Calculated properties

Calculations on FrZnCmS3 (Cmcm) with r2SCAN+rVV10 yield an effective mass of electrons along the crystallographic a axis of 0.60 m_e, a c-axis electron effective mass of 2.1 m_e and an electron effective mass along [010] of 3.6 m_e.

With r2SCAN+rVV10, we obtain for La8PtSe4S3 (R-3m) an average Bader volume of La of 22.9 Å3, an average Bader volume of Pt of 35.2 Å3, an average Bader volume of Se of 32.6 Å3 and an average Bader volume of S of 28.5 Å3.